First-principles data

| Formula | Space group | Case | Theory | Remark | Result | lab value |
|---|---|---|---|---|---|---|
| HfMoSe5 | Pm, No. 6 | at p = 2.5 GPa | LDA | - | near-Fermi-level density of states (DOS, window half-width ≈ 0.4 eV) 0.426 states/eV per atom | - |
| YMn2GeC | Cmcm, No. 63 | spins antiparallel between neighbouring (100) planes | PBEsol | - | near-Fermi-level density of states (DOS, window half-width ≈ 0.4 eV) 0.796 states/eV per atom; maximum atom-resolved spin moment 1.147 μB; energy referenced to the solution from a ferromagnetic initial guess 44.35 meV per Mn atom | - |
| AgGaSeTe | P3m1 | with the lattice vectors of InGaSeTe | PBE+D3(BJ) | - | near-Fermi-level density of states (DOS, window half-width ≈ 0.4 eV) 0.617 states/eV per atom | - |
| NiMoAl<sub>10</sub> | P312 | - | rSCAN | - | near-Fermi-level density of states (DOS, window half-width ≈ 0.4 eV) 0.473 states/eV per atom | - |
| BaHfCr<sub>2</sub>O<sub>7</sub> | Imma | - | PBEsol | - | near-Fermi-level density of states (DOS, window half-width ≈ 0.4 eV) 0.273 states/eV per atom; spin polarization ratio near the Fermi energy 90.74 %; maximum atom-resolved spin moment 1.809 μB | - |
| InB<sub>5</sub>N<sub>5</sub>P | P3m1 | - | r²SCAN+D3(BJ) | - | near-Fermi-level density of states (DOS, window half-width ≈ 0.4 eV) 0.217 states/eV per atom | - |
| Sr5Si3 | I4/mcm | - | r2SCAN | - | near-Fermi-level density of states (DOS, window half-width ≈ 0.4 eV) 0.412 states/eV per atom | - |
| WFeCo<sub>2</sub>P<sub>2</sub> | Pmc2<sub>1</sub> | (001) biaxial strain, ε = -3% | PBE | - | near-Fermi-level density of states (DOS, window half-width ≈ 0.4 eV) 0.704 states/eV per atom; spin polarization ratio near the Fermi energy -11.00 %; maximum atom-resolved spin moment 1.974 μB; average in-plane stress (σ<sub>xx</sub> + σ<sub>yy</sub>)/2 (tensile > 0) -12.08 GPa | - |
| MnFe<sub>2</sub>Ni<sub>9</sub> | P4/mmm | +1% biaxial strain in (001), no Poisson relaxation | PBE | - | near-Fermi-level density of states (DOS, window half-width ≈ 0.4 eV) 0.814 states/eV per atom; spin polarization ratio near the Fermi energy -36.35 %; maximum atom-resolved spin moment 3.218 μB | - |
| NbSeTe | P3m1 | - | PBE+D3(BJ) | doubtful | near-Fermi-level density of states (DOS, window half-width ≈ 0.4 eV) 0.801 states/eV per atom | - |
| GeSi<sub>6</sub>C<sub>7</sub> | R3m | at 3 GPa | rev-vdW-DF2 | - | near-Fermi-level density of states (DOS, window half-width ≈ 0.4 eV) 0.207 states/eV per atom | - |
| FeRu | Pm-3m | - | PBE | - | near-Fermi-level density of states (DOS, window half-width ≈ 0.4 eV) 0.944 states/eV per atom; maximum atom-resolved spin moment 2.507 μB | - |
| Ag<sub>3</sub>In<sub>5</sub>Sn<sub>3</sub>Sb | Amm2 | - | r2SCAN | - | near-Fermi-level density of states (DOS, window half-width ≈ 0.4 eV) 0.402 states/eV per atom | - |
| ordered TiTa<sub>0.5</sub>Nb<sub>0.5</sub>Co<sub>4</sub> | R3m | +1.5% [11-20] uniaxial strain | PBEsol | - | near-Fermi-level density of states (DOS, window half-width ≈ 0.4 eV) 1.414 states/eV per atom; E(ε) − E(0) 2.723 meV per atom; uniaxial stress σ (positive in tension) 4.981 GPa | - |
| InAs (indium arsenide) | Immm | - | r2SCAN | - | near-Fermi-level density of states (DOS, window half-width ≈ 0.4 eV) 0.481 states/eV per atom; VRH shear modulus G 32.46 GPa; isotropic Young's modulus in the Voigt–Reuss–Hill (VRH) scheme 84.51 GPa; Poisson's ratio ν<sub>H</sub> in the Hill approximation 0.302; longitudinal sound velocity v<sub>l</sub> (polycrystalline) 4.083 km/s; transverse elastic wave velocity in the polycrystal 2.175 km/s | InAs (F-43m): Young's modulus 74 GPa, Poisson's ratio 0.3, longitudinal speed of sound 4.28 km/s, transverse speed of sound 2.35 km/s; InAs (zincblende, F-43m): shear modulus 31.4 GPa (isotropic polycrystal average) |
| TiVO4 | C2/c | - | PBE | - | near-Fermi-level density of states (DOS, window half-width ≈ 0.4 eV) 0.358 states/eV per atom; spin polarization ratio near the Fermi energy 86.77 %; maximum atom-resolved spin moment 0.898 μB | - |